* Mg2CdZn2Se5 in R3m: PBEsol reciprocal of the direction-averaged inverse hole effective mass 0.357 m_0, Voigt–Reuss–Hill shear modulus 18.63 GPa, VRH-averaged elastic modulus E 50.13 GPa, elastic constant C11 83.74 GPa, elastic constant C12 40.23 GPa